DFT results

Compound; System; Functional; Remark; Result
neutral hydrolysis of the Nb–N bond of NbO(OH)2-NHNbO(OH)2 (a model cluster for the oxidized niobium nitride surface) in water; microsolvated by 3 additional waters, hydrolysis in pure water; ωB97M-V/SMD//B3LYP-D4; "this method missed its lab check; includes the metal's uptake of water; the metal may hold too few waters; forms with a further bridge, which can be much lower, were left out"; "G(reactant complex) − G(separated reactants) at 25 °C -54.7 kJ/mol; ΔG(separated reactants → TS) at 25 °C for Nb–N rupture -30.7 kJ/mol; Gibbs free energy of the product complex relative to the separated reactants at 25 °C -105.5 kJ/mol"
α-cristobalite SiO2(101) with 4.9 single silanols per nm²; "reaction O-Hf(MeCp)2(OMe)* + O3 → O-Hf(MeCp)(OMe)(MeCpO3)* (oxidant's insertion; following O-H* + Hf(MeCp)2Me(OMe) → O-Hf(MeCp)2(OMe)* + CH4; the grafted Hf is bonded to one O of the surface), 1.63 nm² cell"; r2SCAN+rVV10; not checked against measurements; "adsorption energy of the reactant before it reacts (negative values mean binding) -0.65 eV; reaction energy with the separated reactants as the zero of energy, to the product -1.06 eV; reaction energy for the lowest-energy site found, from separated reactants to product -1.47 eV"
gaseous Co(NO)⁻; doublet, anion of: nitrosylcobalt; ωB97X-D3(BJ); -; "Co Hirshfeld charge -0.50 e; Hirshfeld charge on the nitrosyl ligand -0.50 e; Hirshfeld spin on Co 2.61; Hirshfeld spin population on the nitrosyl ligand -1.61"
(0001) face of ruthenium with 25% of its hcp hollows filled by oxygen in a 2×2 superstructure; Al atom (bonded to 3 N, and to O of the surface) of intact adsorbed Al(NMe2)3, coverage = 0.99/nm2; r2SCAN on r2SCAN+rVV10 geometries; -; "atoms-in-molecules (AIM) charge on Al in the ground state 2.43 e; Bader charge on core-ionised Al, counting the hole's positive charge 2.81 e; increase in the adsorbate's Bader electron population with the core hole (an overestimate of the charge transfer) 0.63"
substitutional ruthenium on an tungsten site in a-W2C; site average; DFT (r2SCAN); "not checked against measurements; a learned potential made the glass; sites were chosen for an easy hop of the host's atom"; "vacancy binding energy, E_b, with a neighbouring W vacancy (positive if attractive) -0.19 eV; barrier to jump into a neighbouring W vacancy 0.62 eV; vacancy-hop activation energy relative to W self-diffusion (migration barrier difference minus binding energy) -0.03 eV"
bare Co(0001) surface; "reaction [C2H3O2]* + Hf(NMe2)4 → NMe2* + [C2H3O2]Hf(NMe2)3* (Hf(NMe2)4 = tetrakis(dimethylamido)hafnium) at a full inhibitor layer of acetic acid (bound by AcOH → C2H3O2* + ½ H2; 6.8 per nm²), 1.47 nm² supercell"; rev-vdW-DF2//r2SCAN+rVV10; "not checked against measurements; from a constrained structure, not a true saddle"; "E_TS relative to the separated reactants 2.69 eV; barrier height measured from the adsorbed state 3.26 eV"
bare Cu(111); "HfCl4 adsorbed on a full inhibitor layer of trichloro(propyl)silane (bound by Si(nPr)Cl3 → SiC3H7Cl2* + Cl*; 2.0 per nm²), less one molecule per cell,, 1.48 nm² cell"; optB88-vdW//r2SCAN+rVV10; not checked against measurements; energy of molecular adsorption, with negative values meaning bound -1.25 eV
Pca2₁ ZrO2 with Zn on 3.12% and W on 3.12% of the cation sites; fully relaxed Zr30ZnWO64 supercell, one special quasi-random structure; DFT (r2SCAN); not checked against measurements; theoretical E_gap (counting any defect levels) 2.90 eV
InGaZnO4 with an amorphous structure; "O atom (neighbours Ga at 1.87 Å (which has 4 O), Ga at 1.87 Å (4 O), In at 2.13 Å (4 O); 2.81 Å from the defect) at an O vacancy holding one H (charge +1; as H on metal; the missing O was bonded to 3 In and 1 Ga; nearest metals In at 2.2 Å, Ga at 2.3 Å, In at 2.3 Å, In at 2.7 Å and Ga at 3.6 Å)"; LAK ΔSCF on r2SCAN geometries; "not checked against measurements; a learned potential made the glass; without the cell's charged background, about 0.2 eV higher per unit of positive charge"; O 1s binding energy relative to the average for oxygen in the defect-free film 0.43 eV
rhodium (Rh); Ge–vacancy pair moving on the Rh sublattice, path: the lowest for long-range travel; DFT (r2SCAN); the same calculation in PBEsol missed its lab check; "ΔP_min, lowest principal value of the transition-state elastic dipole tensor less the orientational average of the ground-state one (P > 0 for expansion) 0.6 eV; intermediate principal value of the saddle-point elastic dipole tensor relative to the orientation-averaged ground state (positive = expansive) 1.8 eV; ΔP_max, largest principal elastic dipole of the transition state after subtracting the orientation-averaged ground-state dipole (positive for dilatation of the crystal) 11.1 eV"
fluorinated α-Al2O3 (0001) surface with an F coverage of 15.3 nm⁻²; reaction Al(CH3)* + F* + Al(CH3)3(g) → Al(CH3)2* + AlF(CH3)2(g) at a top Al atom (originally bonded to 3 O and 3 F), 1.37 nm² surface cell; HSE06-D3(BJ)//r2SCAN+rVV10; not checked against measurements; ΔE of ligand uptake 1.02 eV
pristine (010) facet of Pnma NiSi (smallest lattice constant b); "O atom (bonded to O, and to Si of the surface; one of 2 alike) of intact adsorbed O3, coverage = 0.89/nm2"; PBEsol ΔSCF on r2SCAN+rVV10 geometries; "its lab check passed, but had no case like this; the thin slab distorts; the surface is metastable, as it has a lower form; at best metastable, as a reacted form is lower"; binding energy of the O 1s photoemission line (zero at the Fermi level, calibrated using one measured line) 531.40 eV